Computed values

O2 S1 Sc1 Y1 (P4mm); HSE06; ε∞ 4.32; refractive index 2.08; n_max − n_min 0.028; below-gap reflectance 0.123; electronic polarizability αe 10.7 Å³ per formula unit